chlorinated (-111)-oriented slab of monoclinic HfO2 with 9.2 × 10¹⁴ chlorine atoms per cm², reaction Hf* + 4 Cl* + 3 H2O(g) → Hf vacancy + HfCl(OH)3(g) + 3 HCl(g) at a top Hf atom (originally bonded to 4 O and 3 Cl), surface area of 1.31 nm² per cell | rev-vdW-DF2//r²SCAN+rVV10 (remark: r2SCAN+rVV10 missed its lab check on which materials etch; includes the strain of a crowded layer; may include a rearrangement of the surface) | total reaction energy per atom removed: 1.65 eV
a-Ga-Zn-O (cation ratio Ga:Zn = 1:2), O atom (bonded to 1 Ga and 3 Zn; to 1 Ga and 2 Zn without the defect; 2.82 Å from the defect) at an O vacancy holding two H (charge 0; as two H on metals; the missing O was bonded to 1 Ga and 3 Zn; nearest metals Ga at 1.8 Å, Zn at 2.1 Å, Zn at 2.2 Å, Zn at 3.1 Å and Zn at 3.2 Å) | HSE06 on r²SCAN geometries (remark: such values missed their lab check; a learned potential made the glass; includes a lasting rearrangement of the glass) | ¹⁷O quadrupole coupling constant (C_Q): 4.97 MHz
wurtzite gallium nitride, Ga vacancy next to Be at the Ga position, charge -2, spin 1, about C1 symmetry, nucleus: Ga with 4 N at 1.93 to 1.97 Å, 1.93 Å from the atom with the most spin | HSE06 | nuclear quadrupole coupling constant (NQCC) of gallium-69: -11.9 MHz | η_Q: 0.47 | local spin population from Voronoi analysis: -0.001 electrons | N_s↑ − N_s↓ in the atom's PAW sphere: -0.006 electrons | l = 1 component of the spin population in the atom's PAW sphere: -0.011 electrons | d-projected spin magnetization within the atom's PAW sphere: 0.011 electrons
TiN (titanium nitride) [Fm-3m], ordered alloy with V substituting for 1 of 8 Ti atoms, neutral Ti7VN8 cell of symmetry Fm-3m, in tension along [100], other stresses relaxed | r2SCAN | net magnetic moment M per 16-atom cell at tensile strain ε = 0%: 1.22 μB | net magnetic moment M per 16-atom cell at tensile strain ε = 1%: 1.22 μB | net magnetic moment M per 16-atom cell at tensile strain ε = 2.5%: 1.21 μB | net magnetic moment M per 16-atom cell at tensile strain ε = 5%: 1.22 μB | net magnetic moment M per 16-atom cell at tensile strain ε = 7.5%: 1.24 μB | net magnetic moment M per 16-atom cell at tensile strain ε = 10%: 1.27 μB
amorphous In-Ga-Zn oxide (In:Ga:Zn = 5:1:3), O atom (bonded to 2 In, 1 Ga and 1 Zn; 3.35 Å from the defect) at interstitial H (charge -1; as H on metal; nearest metals Zn at 1.7 Å, In at 1.9 Å, Zn at 2.6 Å, In at 3.2 Å and In at 3.3 Å) | r2SCAN (remark: not checked against measurements; a learned potential made the glass; usually not the lowest form at this charge; includes a lasting rearrangement of the glass; without the cell's charged background, about 0.2 eV higher per unit of positive charge; with the core hole its sign may differ) | initial-state O 1s binding energy relative to the average for oxygen in the defect-free film: 0.24 eV | initial-state O 1s core-level shift (CLS) from the same atom's binding energy in the pristine structure: 0.10 eV
a bilayer of α-In2Se3-type Al2Se3 (fourfold side down) on α-In2Se3-type Al2Se3 (fourfold side up) in AcBbA CbBaC stacking, sites lettered from the bottom, anions in capitals | HSE06 on r²SCAN+rVV10 geometries (remark: not checked against measurements) | valence-band maximum (VBM) aligned to the vacuum above the slab (at a fraction 0.24 of the Γ→M line): -7.108 eV | fraction of the VBM probability density in layer 1 from the bottom: 50 % | fraction of the VBM probability density in layer 2 from the bottom: 50 % | CB edge position (M point) vs. top vacuum level: -4.805 eV | layer 1 contribution to the CBM (layers counted from the bottom): 50 % | layer 2 contribution to the CBM (layers counted from the bottom): 50 %
a-Ga-Zn-O (cation ratio Ga:Zn = 5:1), O atom (bonded to 2 Ga and 1 Zn; 3.03 Å from the defect) at interstitial H (charge +1; as a hydroxyl; nearest metals Ga at 2.4 Å, Zn at 2.5 Å, Zn at 2.5 Å, Ga at 2.6 Å and Ga at 2.8 Å) | r2SCAN (remark: not checked against measurements; a learned potential made the glass; without the cell's charged background, about 0.2 eV higher per unit of positive charge; with the core hole its sign may differ) | initial-state O 1s binding energy relative to the average for oxygen in the defect-free film: 0.30 eV | initial-state O 1s core-level shift (CLS) from the same atom's binding energy in the pristine structure: 0.10 eV
reaction HfCl4(gas) + 2 SiH4(gas) ⟶ HfSi2(solid) + 2 H2(gas) + 4 HCl(gas) | r²SCAN+rVV10//rev-vdW-DF2 (remark: this method missed its lab check, putting depositions too far uphill) | electronic reaction energy ΔE_r: 3.73 eV | ΔG at 200 °C with each gas at 1 bar: 2.05 eV | ΔG at 300 °C with each gas at 1 bar: 1.72 eV | ΔG at 400 °C with each gas at 1 bar: 1.38 eV
polar orthorhombic (Pca21) HfO2 with Ho on 12.5% of the cation sites and compensating vacancies on 3.12% of the O sites, 0 GPa, Hf28Ho4O62 quasirandom supercell, single configuration, single domain, 1-axis on the long axis, 3-axis on the polarization vector as defined from cubic fluorite | r²SCAN+rVV10 (remark: not checked against measurements) | second-order elastic constant C11: 348 GPa | second-order elastic constant C22: 388 GPa | second-order elastic constant C33: 391 GPa | second-order elastic constant C23: 134 GPa | second-order elastic constant C13: 117 GPa | second-order elastic constant C12: 151 GPa
a-In-Zn-O (cation ratio In:Zn = 1:5), O atom (neighbours Zn at 1.95 Å (which has 4 O), Zn at 2.02 Å (4 O), Zn at 2.03 Å (4 O), Zn at 2.34 Å (3 O); 2.5 Å from the defect) at an O vacancy holding one H (charge -1; as H on metal; the missing O was bonded to 1 In and 3 Zn; nearest metals Zn at 1.7 Å, Zn at 1.9 Å, In at 2.1 Å, Zn at 2.6 Å and Zn at 2.9 Å) | r2SCAN (remark: not checked against measurements; a learned potential made the glass; it may ionize in a larger cell; metals trap two of the electrons, and in HSE06 such forms are almost never as stable as charge +1; without the cell's charged background, about 0.2 eV higher per unit of positive charge; with the core hole its sign may differ) | initial-state O 1s binding energy relative to the average for oxygen in the defect-free film: -0.28 eV | initial-state O 1s core-level shift (CLS) from the same atom's binding energy in the pristine structure: -0.57 eV
amorphous Ga2O3, Ga atom (bonded to 4 O and 1 H; to 6 O without the defect; 1.90 Å from the defect) at an O vacancy with one H 2.4 Å away (charge -1; as H on metal; the missing O was bonded to 4 Ga; the metals nearest to the vacant site are Ga at 1.2 Å, Ga at 1.5 Å, Ga at 3.2 Å, Ga at 3.4 Å and Ga at 3.4 Å) | r2SCAN (remark: not checked against measurements; a learned potential made the glass; metals trap two of the electrons; without the cell's charged background, about 0.2 eV higher per unit of positive charge; with the core hole its sign may differ) | initial-state Ga 1s binding energy relative to the average for gallium in the defect-free film: 0.31 eV | initial-state Ga 1s core-level shift (CLS) from the same atom's binding energy in the pristine structure: 0.28 eV
amorphous Ga-Zn oxide (Ga:Zn = 1:5), O atom (bonded to 2 Ga and 1 Zn; 2.76 Å from the defect) at interstitial H (charge -1; as a hydroxyl; nearest metals Ga at 2.3 Å, Zn at 2.6 Å, Zn at 2.7 Å, Ga at 2.7 Å and Ga at 3.4 Å) | r2SCAN (remark: not checked against measurements; a learned potential made the glass; metals trap two of the electrons, and in HSE06 such forms are almost never as stable as charge +1; without the cell's charged background, about 0.2 eV higher per unit of positive charge; with the core hole its sign may differ) | initial-state O 1s binding energy relative to the average for oxygen in the defect-free film: -0.19 eV | initial-state O 1s core-level shift (CLS) from the same atom's binding energy in the pristine structure: -0.07 eV
2H-aluminum nitride, Os at the Al position, charge -1, spin 1, about C3v symmetry, nucleus: N with 3 Al at 1.82 to 1.85 Å and 1 Os at 2.12 Å, 2.12 Å from the atom with the most spin, mean of 3 alike | HSE06 | l = 1 component of the spin population in the atom's PAW sphere: 0.048 electrons
TaN [P-62m], Ga migration by the interstitial mechanism | r2SCAN (remark: not checked against measurements) | migration energy along [001]: 3.15 eV | upper limit on the migration energy for diffusion in all three dimensions: 3.31 eV | true interstitial energy above the ground-state configuration on a host lattice site: 1.87 eV | E_m for the direct interstitial mechanism, solute never residing on a host site: 1.28 eV
reaction chd* → cyclo[CH2CHCHCHCHCH]* + H* on Rh(111) precovered with 2.5 Me-amd per nm², 1.57 nm² cell, Me-amd: N,N'-dimethylacetamidinate, chd: 1,3-cyclohexadiene | RPBE//rev-vdW-DF2 (remark: the clean surface's cell may differ in width; the clean surface's value is doubtful) | transition-state energy relative to that on the clean surface, both referenced to the gas phase: 2.09 eV
amorphous InGaZnO_x (In/Ga/Zn molar ratio 2/3/1), In atom (with a share of the trapped electrons; neighbours O at 2.09, 2.16, 2.31 and 2.54 Å; nearest metal In at 2.83 Å; 4.63 Å from the defect) at interstitial H (charge -1; as a hydroxyl; nearest metals In at 2.6 Å, Ga at 2.6 Å, In at 2.7 Å, Ga at 2.8 Å and In at 2.8 Å) | HSE06 on r²SCAN geometries (remark: such values missed their lab check, which had only other elements; a learned potential made the glass; metals trap two of the electrons, and in HSE06 such forms are almost never as stable as charge +1; includes a lasting rearrangement of the glass) | C_Q (e²qQ/h) of ¹¹⁵In: 291 MHz | asymmetry parameter η of the electric field gradient tensor: 0.66
WC (tungsten carbide) [P-6m2], WC-type phase, hydrostatically compressed to 4 GPa, then sheared along [1-100] on (0001), other stresses kept at their preload values, stress and strain measured from the preloaded state | PBEsol | shear component of the Cauchy stress at an imposed shear strain of 1.4%: 4.62 GPa | shear component of the Cauchy stress at an imposed shear strain of 3.5%: 11.5 GPa | shear component of the Cauchy stress at an imposed shear strain of 7%: 22.3 GPa | shear component of the Cauchy stress at an imposed shear strain of 10.5%: 31.7 GPa | shear component of the Cauchy stress at an imposed shear strain of 14%: 37.4 GPa | shear component of the Cauchy stress at an imposed shear strain of 15.8%: 38.3 GPa
Ru (ruthenium) [P6_3/mmc], substitutional Mn-Mn pair on Ru sites, supercell size: 96 sites | r2SCAN (remark: this method missed its lab check on indium's pairs in Cu and Ag; the functionals find different magnetic states; this functional magnetizes the host in some of these cells, perhaps spuriously) | binding energy of the lowest-energy configuration found (positive = attractive): 0.097 eV
one Ir ad-atom on Ir(111), θ_C = 1/4 | PBEsol (remark: not checked against measurements; the added element's arrangement is assumed) | lowest hopping diffusion barrier: 1.863 eV
B substituting for Si near the interface between Si4O5N2 and Si(001), Si side of interface 1, d = 1.1 Å | HISS (remark: one site in one model; a metastable level in HSE06; the same calculation in HSE06 missed its lab check) | trap energy E_T − E_V for the +1/0 transition, referenced to the Si valence band: 0.96 eV | trap energy E_T − E_V for the 0/-1 transition, referenced to the Si valence band: 0.79 eV
zincblende boron nitride, B vacancy next to C at the N position, trigonal C_3v center, charge q = -2 | HSE06 at r²SCAN's lattice | mean C–B distance (defect C to 3 B neighbours): 1.558 angstrom
glassy La2Si2O7, reaction La-O + CH3OH → La-OCH3 + H-O of one molecule with one La-O bond, at one typical 2.64 Å bond of the attacked LaO8 unit, leaving-group O attached to 1 Si and 3 La, its other bonds at 94°, 98° and 113° to this one | r²SCAN on r²SCAN+rVV10 geometries (remark: not checked against measurements; a learned potential made the glass; other bonds change too; the search is unsure in glasses with a metal) | initial-state energy (molecule next to the bond) referenced to the free gas and the bare glass: 1.19 eV
amorphous InGaZnO_x (In/Ga/Zn molar ratio 1/1/4), O atom (neighbours Ga at 1.96 Å (which has 4 O), Zn at 1.97 Å (4 O), Zn at 2.14 Å (4 O), Zn at 2.14 Å (4 O); 1.78 Å from the defect) at an O vacancy (charge +2; the missing O was bonded to 1 Ga and 3 Zn; nearest metals Ga at 1.8 Å, Zn at 2.0 Å, Zn at 2.3 Å, Zn at 2.5 Å and Ga at 2.9 Å) | r2SCAN (remark: not checked against measurements; a learned potential made the glass; without the cell's charged background, about 0.2 eV higher per unit of positive charge; with the core hole its sign may differ) | initial-state O 1s binding energy relative to the average for oxygen in the defect-free film: 0.85 eV | initial-state O 1s core-level shift (CLS) from the same atom's binding energy in the pristine structure: 1.47 eV
ordered Hf0.5Zr0.5O2 [Pc], Si at the Hf position next to La at the Hf position, polar orthorhombic phase, Hf and Zr in alternate (001) planes, charge 0, spin 1/2, about C1 symmetry, nucleus: O with 1 O at 2.09 Å, 1 Hf at 2.14 Å and 2 Zr at 2.17 to 2.26 Å, with the most spin | HSE06 (remark: a lower, rearranged state exists) | isotropic hyperfine parameter a for ¹⁷O: -74.8 MHz | uniaxial hyperfine constant b of the oxygen-17 nucleus (A∥ = a + 2b): -100 MHz | ¹⁷O NQCC: -10.3 MHz | η_Q: 0.21 | local spin population from Voronoi analysis: 0.632 electrons | N_s↑ − N_s↓ in the atom's PAW sphere: 0.013 electrons
β-Si3N4 [P63/m], Hg on Si's site, charge -3, spin 1/2, about Cs symmetry, nucleus: Hg with 3 N at 2.21 to 2.42 Å, part of the defect and with the most spin | r²SCAN on HSE06 geometries (remark: this charge is never the stable one; the isotropic part lacks core polarization) | isotropic ¹⁹⁹Hg hyperfine coupling a: 20493 MHz | anisotropic ¹⁹⁹Hg hyperfine constant b (A∥ = a + 2b): 128 MHz
perovskite BaZrO3 with 1 Y for Zr and 1 F for O in 8 formula units, lowest arrangement found, stress-free, space group Cm, pseudocubic axes a ≤ b ≤ c | PBEsol on r²SCAN+rVV10 geometries (remark: not checked against measurements) | average BEC of Ba along a: 2.75 e | mean Born charge of barium in the b direction: 2.72 e | avg. Ba Born effective charge (BEC, cc component): 2.72 e | average BEC of Zr along a: 5.81 e | mean Born charge of zirconium in the b direction: 5.97 e | avg. Zr Born effective charge (BEC, cc component): 5.97 e
interstitial Rh in amorphous Y2Si2O7, charge state q = +2, electron chemical potential at midgap, average over the cells' most stable sites | PBEsol on r²SCAN geometries (remark: not checked against measurements; a learned potential made the glass) | incorporation energy with respect to bulk Rh: 3.31 eV | solution energy relative to an isolated Rh atom: -3.36 eV
bare (110)-oriented molybdenum surface, surface Mo atom (bonded to H and 10 Mo; level with the adsorbate-free surface's top heavy atom; one of 2 alike) beside the adsorbed product of the step AlHMe2 → AlMe2* + H*, surface concentration Γ = 0.89 nm⁻² | r²SCAN ΔSCF on r²SCAN+rVV10 geometries (remark: its lab check passed, but had no case like this; the product may have lower forms) | BE(Mo 3d5/2) relative to the Fermi edge with single-line experimental calibration: 227.73 eV | Mo 3d5/2 binding energy shift relative to the substrate peak: -0.17 eV | initial-state contribution to the substrate-referenced molybdenum 3d5/2 binding-energy shift: -0.04 eV | screening component of the substrate-referenced molybdenum 3d5/2 binding-energy shift: -0.13 eV
orthorhombic antimony trisulfide, K at an interstitial site, optimal growth conditions for doping, K at -2.58 eV on a chemical-potential scale where the pure element is 0 | r²SCAN+rVV10 with HSE06 band edges (remark: a lower state may be missing; not converged with the cell's size; not checked against measurements) | formation energy at the VBM for charge state +1: 0.52 eV | formation energy ΔE_f with the Fermi level at the center of the bandgap: 1.43 eV
second transition state in the aqueous acid hydrolysis of the In-As bond of In(OH)2(H2O)-AsH2 (a cluster model of InAs) by H3O⁺, no further explicit waters, etchant at 1 mol/L, hydrolysis; at this point: In-As breaks | ωB97M-V/SMD//B3LYP-D4 | In(central)–As(leaving) Wiberg index: 0.16 | central In atomic charge (IAO): 1.67 e | charge of the departing As atom in the intrinsic atomic orbital basis: 0.17 e
rhombohedral lithium niobate [R3c], Mo at the Li position | HSE06 (remark: less sure for a partly filled d or f shell; the host's gap is unsure) | transition level ε(2+/1+) measured down from the CBM: 0.92 eV | transition level ε(1+/1-) measured down from the CBM: 0.82 eV
bare C54-TiSi2(001), C atom (bonded to N and 3 C; C-N 1.49 Å, C-C 1.53 to 1.54 Å) of intact adsorbed W(NtBu)2(NMe2)2, coverage 0.64 per nm² | RPBE ΔSCF on r²SCAN+rVV10 geometries (remark: its lab check passed, but had no case like this; the thin slab distorts; the surface is metastable, as it has a lower form; partly dissociated, with a bond stretched by over 18%; a bond of the surface opens) | BE(C 1s) relative to the Fermi edge with single-line experimental calibration: 285.61 eV